Simulation summary

The reaction RuCpEt(CO)2 → Ru(C5H5)(CO)2* + Et* (RuCpEt(CO)2 = dicarbonyl(cyclopentadienyl)(ethyl)ruthenium) on bare Cu(111) (0.88 nm² cell) was studied in r²SCAN+rVV10 (remark: the saddle may be that of another motion), where its q_B(reacting Cu, TS) from Bader charge analysis equals 0.11 e, its q_B(reacting Ru, TS) from Bader charge analysis equals 0.76 e and its q_B(reacting C, TS) from Bader charge analysis equals -0.23 e.
Within r²SCAN+rVV10, the reaction Ru(EtCp)2 → C14H17Ru* + H* (by C-H scission, and then H2O leaves to the gas; Ru(EtCp)2 = bis(ethylcyclopentadienyl)ruthenium) at a full inhibitor layer of (dimethylamino)trimethylsilane (bound by SiMe3(NMe2) + H* → SiC3H9* + C2H7N; 2.8 per nm²) on Cu native-oxide surrogate, Cu2O(100) with 5.6 bridging OH per square nanometer (lateral cell area: 1.43 nm²) (remark: a surface atom is drawn up, over an unknown barrier; an unconfirmed saddle) is found to have a q_B(reacting Cu, TS) from Bader charge analysis of 0.60 e, a q_B(reacting O, TS) from Bader charge analysis of -1.22 e, a q_B(reacting C, TS) from Bader charge analysis of -0.38 e and a q_B(reacting H, TS) from Bader charge analysis of 0.34 e.